Computed values

Calculations on RbK2Ba3P3 (space group Amm2, No. 38) with HSE06 yield a theoretical least direct gap of 1.27 eV.
With r2SCAN, we obtain for LaAu3TlIn3 (space group Pmm2, No. 25) a highest vibration at Γ, without the longitudinal shift of 157 cm⁻¹, a lowest optical vibration of 24 cm⁻¹ and a frequency of La in step with its own copies of 57 cm⁻¹.
With the Bethe-Salpeter equation (on r²SCAN's bands), we obtain for SrCd2BrCl5 (space group P3m1, No. 156) a binding energy of the lowest singlet exciton by the Bethe-Salpeter equation of 0.345 eV and a height of the lowest singlet exciton above the lowest triplet of 230.0 meV.
With HSE06, we obtain for LiSr2TcO6 (space group I4/m) a theoretical least direct gap of 2.29 eV.